Simulation summary

r2SCAN run on Zr₂CSb (No. 194) finished: average volume per atom = 18.0 A^3/atom
r2SCAN run on Ag₆Zn₆In (No. 71) finished: average volume per atom = 16.4 A^3/atom
r²SCAN+rVV10 run on CsNaSiS₃ (No. 2) finished: average volume per atom = 27.3 A^3/atom
r²SCAN+rVV10 run on PrTbNBr₃ (No. 12) finished: average volume per atom = 27.0 A^3/atom
r2SCAN run on LiY₂TaO₆ (No. 146) finished: average volume per atom = 12.9 A^3/atom
r²SCAN+rVV10 run on C₂₆H₂₂N₆S₈ (No. 2) finished: average volume per atom = 11.6 A^3/atom
r2SCAN run on MnNi4Pt (F-43m) finished: average volume per atom = 12.0 A^3/atom
r²SCAN+U run on MnTiTaO₆ (No. 102) finished: average volume per atom = 10.9 A^3/atom
r2SCAN run on NiCu₄Au₂ (No. 139) finished: average volume per atom = 14.1 A^3/atom
r²SCAN+rVV10 run on La₆PTe₃S₂ (No. 12) finished: average volume per atom = 29.7 A^3/atom
r2SCAN run on ScMg₂Zn₃ (No. 123) finished: average volume per atom = 17.6 A^3/atom
r2SCAN run on PtAgZn₂ (No. 225) finished: average volume per atom = 14.7 A^3/atom
r²SCAN+rVV10 run on FeTa₄Te₄ (No. 55) finished: average volume per atom = 26.1 A^3/atom
r²SCAN+rVV10 run on SeF (No. 1) finished: average volume per atom = 21.2 A^3/atom
r2SCAN run on Ca₂Pd₅Pt₅ (No. 47) finished: average volume per atom = 18.0 A^3/atom
r²SCAN+rVV10 run on GdBiI₆ (No. 5) finished: average volume per atom = 43.3 A^3/atom